First-principles data

[anisotropic Eliashberg theory in PBEsol] CuRuZr2 (No. 225): superconducting temperature by anisotropic Eliashberg theory = 4.3 K
[anisotropic Eliashberg theory in PBEsol] Zr4CN3 (No. 221): superconducting temperature by anisotropic Eliashberg theory = 4.1 K
[anisotropic Eliashberg theory in PBEsol] ZnCu2Zr (No. 225): superconducting temperature by anisotropic Eliashberg theory = 0.0 K
[anisotropic Eliashberg theory in PBEsol] B2 PdSc: superconducting temperature by anisotropic Eliashberg theory = 0.3 K
[anisotropic Eliashberg theory in PBEsol] PbTh2 (No. 140): superconducting temperature by anisotropic Eliashberg theory = 0.0 K
[anisotropic Eliashberg theory in PBEsol] LuGaI (P-3m1): superconducting temperature by anisotropic Eliashberg theory = 0.0 K
[anisotropic Eliashberg theory in PBEsol] YTe3 (Cmcm): superconducting temperature by anisotropic Eliashberg theory = 0.2 K
[anisotropic Eliashberg theory in PBEsol] Ni2BaSi (No. 59): superconducting temperature by anisotropic Eliashberg theory = 0.0 K
[anisotropic Eliashberg theory in PBEsol] In2TlMg (No. 123): superconducting temperature by anisotropic Eliashberg theory = 1.9 K
[anisotropic Eliashberg theory in PBEsol] ReTaTi2 (No. 139): superconducting temperature by anisotropic Eliashberg theory = 7.3 K
[anisotropic Eliashberg theory in PBEsol] GaAu2SrSi (No. 129): superconducting temperature by anisotropic Eliashberg theory = 1.3 K
[anisotropic Eliashberg theory in PBEsol] AuSb (No. 225): superconducting temperature by anisotropic Eliashberg theory = 3.0 K
[anisotropic Eliashberg theory in PBEsol] Sn3CuLa (No. 107): superconducting temperature by anisotropic Eliashberg theory = 2.5 K
[anisotropic Eliashberg theory in PBEsol] Sn2In5Ca (No. 139): superconducting temperature by anisotropic Eliashberg theory = 4.5 K
[anisotropic Eliashberg theory in PBEsol] AlSrSi (No. 187): superconducting temperature by anisotropic Eliashberg theory = 4.8 K [measured: AlSrSi (phase not stated): superconducting temperature = 5.1 K]
[anisotropic Eliashberg theory in PBEsol] AgNbLi2B4 (No. 187): superconducting temperature by anisotropic Eliashberg theory = 0.0 K
[anisotropic Eliashberg theory in PBEsol] Cd2La4Sr (No. 139): superconducting temperature by anisotropic Eliashberg theory = 5.9 K
[anisotropic Eliashberg theory in PBEsol] Tl5Se3 (No. 166): superconducting temperature by anisotropic Eliashberg theory = 0.9 K
[anisotropic Eliashberg theory in PBEsol] Al2CuTi (No. 123): superconducting temperature by anisotropic Eliashberg theory = 0.0 K
[anisotropic Eliashberg theory in PBEsol] ZnPtHf (No. 63): superconducting temperature by anisotropic Eliashberg theory = 1.9 K
[anisotropic Eliashberg theory in PBEsol] PbTlAg2Th2 (No. 156): superconducting temperature by anisotropic Eliashberg theory = 0.2 K
[anisotropic Eliashberg theory in PBEsol] Al3CuNi (No. 156): superconducting temperature by anisotropic Eliashberg theory = 0.0 K
[anisotropic Eliashberg theory in PBEsol] CuTeSe (Pmn21): superconducting temperature by anisotropic Eliashberg theory = 1.7 K [measured: CuTeSe (phase not stated): superconducting temperature = 2 K]
[anisotropic Eliashberg theory in PBEsol] GaCa2Si3 (No. 156): superconducting temperature by anisotropic Eliashberg theory = 7.8 K